First-principles data

| formula | symmetry | case | theory | remark | result | experiment |
|---|---|---|---|---|---|---|
| Au2CuSn3 intermetallic | P6_3/mmc, no. 194 | - | PET-MAD-S 1.6 (machine-learned potential) | - | GH 24.07 GPa; Young's modulus (Voigt–Reuss–Hill average) 65.69 GPa; second-order elastic constant C11 107.9 GPa; second-order elastic constant C12 72.88 GPa; second-order elastic constant C13 54.14 GPa; second-order elastic constant C33 150.0 GPa | - |
| MnFe2Pt intermetallic | Pmm2, no. 25 | -1.5% uniaxial strain along [010] | DFT-PBE | - | net magnetization 2.28 μ_B/atom | - |
| zirconium aluminum carbide (Zr4Al3C6) | P6_3/mmc, no. 194 | +1% uniaxial strain along [11-20] | DFT (r2SCAN) | - | DOS within ~0.4 eV of EF 0.085 states/eV per atom; strain energy per atom 1.467 meV atom⁻¹; σ (uniaxial, tension positive) 3.872 GPa | - |
| BaTi2O5 | C2/m | -3% biaxial strain in the (001) plane | DFT-PBE | - | lattice constant a 16.52 Å; unit cell dimension b 3.788 Å; length of lattice vector c 10.12 Å; density ρ 5.041 g/cm3; average nearest-neighbor distance 1.965 Å; minimum first-shell distance around O 1.742 Å | unstrained BaTi2O5 (monoclinic, C2): density 5.2 g/cm³ (single crystal) |
| SnGe | P63/mmc | - | rev-vdW-DF2 | doubtful: it relaxed to a cell whose proportions differ from the given one's by over 8% | volume per atom 25.6 Å3/atom | - |
| lanthanum lutetium aluminum oxide (La2LuAlO6) | Cm, no. 8 | - | DFT-PBE | without LO-TO splitting | top zone-centre optical mode 608 1/cm | - |
| sodium arsenide (NaAs) | P2_12_12_1, no. 19 | at 3 GPa | DFT-PBEsol | - | calculated min. direct gap 0.668 eV | - |
| hafnium zirconium titanium oxide (Hf2ZrTiO8) | Amm2, no. 38 | - | MACE-MPA-0 (machine-learned potential) | - | ΔHf -3.46 eV atom⁻¹ | - |
| MnFeCo | I4mm | -1% uniaxial strain along [100] | DFT-PBEsol | doubtful | spin polarisation near the Fermi level 45.67 % | - |
| sodium niobium sulfide (Na2Nb3S6) | R32, no. 155 | -1% uniaxial strain along [0001] | DFT-PBEsol | - | avg. transverse strain εT 0.155 % | - |
| RuCuAl4 intermetallic | P4/mmm, no. 123 | -0.75% biaxial strain in the (110) plane | PET-OMAD-S (machine-learned potential) | - | strain energy per atom 0.948 meV atom⁻¹; average in-plane normal stress (+ tensile, − compressive) -1.333 GPa | - |
| Cu2In2SSe3 | C2, no. 5 | - | PBE+D3(BJ) | doubtful: it includes the strain energy of another functional's geometry | ΔHf -0.41 eV atom⁻¹ | - |